ZrRhGa (space group P-62m), (10-10) surface, 12.5 Å film by r2SCAN+SOC => work function 4.0 eV